Within r²SCAN, the Na3Au5S4 (0 2 1) surface in Ccce is found to have a surface energy of 0.43 J/m2. the CrB2 (20-21) surface in P63/mmc (spin-unpolarized) was studied in r²SCAN, where its surface energy equals 2.79 J/m2.